Computed values

Task: estimate the PBEsol result for the (110) facet of calcium cadmium arsenide (Ca$_2$CdAs$_2$) [Cmc2$_1$, no. 36] (12.4 Å film).
Answer: E$_{vac}$ − E$_{CBM}$ 2.54 eV

Q: What does MACE-MPA-0 (machine-learned potential) give for a Mg$_{Ti}$ center in C15 TiCo$_2$ [Fd$\bar{3}$m, no. 227] (1 in 8)?
A: The substitution energy is 0.81 eV.

Task: estimate the rVV10 result for an ultrathin sheet of SrH$_2$S$_2$ [P$\bar{3}$m1, no. 164] (1 layer).
Answer: cleaving energy 0.26 J/m^2

Task: estimate the r2SCAN result for an In$_{B}$ center in BaBiBS$_4$ [P$\bar{1}$, no. 2] (1 in 6) (remark: doubtful: two programs disagree under PBEsol).
Answer: lattice parameter a 6.435 angstrom, unit-cell parameter b 7.797 angstrom and unit cell dimension c 7.979 angstrom

Q: What does r2SCAN give for a Pb$_{Ti}$ center (14-fold site) in Ti-Ni compound Ti$_2$Ni [Fd$\bar{3}$m, no. 227] (1 in 16)?
A: The substitution energy is 0.11 eV.

Task: estimate the r2SCAN result for a neutral La vacancy (next to 8 Cu and 4 Pd) in La2PdCu3 [Fmmm] (36-atom cell).
Answer: average outward displacement of the defect's nearest neighbors -0.013 angstrom and largest displacement magnitude among host-lattice atoms 0.066 angstrom

Task: estimate the r2SCAN result for a neutral Mg vacancy in Ca6MgGa [I4/mmm] (32-atom cell, from the pure elements).
Answer: formation energy 0.32 eV

Task: estimate the PET-OMAD-S (machine-learned potential) result for a neutral Ag-on-Al antisite (site 4 of 4) in AgGa2Al5 [C2/m] (32-atom cell, from the pure elements).
Answer: formation energy -0.15 eV

Task: estimate the r2SCAN result for Cd$_2$GeSe$_4$ [Fmm2, no. 42].
Answer: volume 28.8 A^3/atom

Task: estimate the PBEsol+DMFT result for an ultrathin sheet of titanium chloride (TiCl$_3$) [C2/c, no. 15] (1 layer).
Answer: highest long-lived on-site d-electron moment in the paramagnetic (PM) phase 0.988 μ_B and largest unscreened (instantaneous) d-shell local moment 1.396 μ_B

Task: estimate the HSE06 result for a (001) film of BaIrAs2 (about 11 Å thick (on the ordered crystal's own axes), with Co for the outermost Ir).
Answer: calculated E$_{gap}$ 0.00 eV

Task: estimate the HSE12s result for the Cr-Ru compound Cr$_4$Ru [I4/m, no. 87].
Answer: average DOS within approximately ±0.2 eV of the Fermi level 0.763 states/eV per atom

Task: estimate the PBEsol result for the (010) facet of Sr-Mg-In compound SrMg$_5$In$_2$ [Immm, no. 71] (4.3 Å film) (remark: doubtful).
Answer: average DOS within approximately ±0.2 eV of the Fermi level 0.828 states/eV per atom

Task: estimate the PBEsol result for Bi substituting for Sn in CrSnO2 [P63/mmc] (1 in 8).
Answer: substitution energy 0.72 eV

Task: estimate the HSE06 result for a neutral C$_{i}$ center in calcium gold aluminum germanide (CaAuAl$_4$Ge$_2$) [R$\bar{3}$m, no. 166] (32-atom cell, from the pure elements) (remark: doubtful: it includes the strain energy of another functional's geometry).
Answer: formation energy 3.35 eV

Task: estimate the PBEsol result for the (100) facet of Mn-Fe compound Mn$_3$Fe$_4$ [C2/m, no. 12] (8.0 Å film).
Answer: E$_{vac}$ − E$_F$ 4.15 eV